Simulation summary

Crystal; Symmetry; Method; Density [g/cm³]; Mean distance to the nearest neighbour [Å]; Lattice constant a [Å]; Lattice constant b [Å]; Lattice constant c [Å]; Mean distance from the Sb site to its 3 nearest neighbours [Å]
SbB5N6; Amm2; PBE+D3(BJ); 3.449; 1.501; 6.505; 2.602; 14.78; 1.981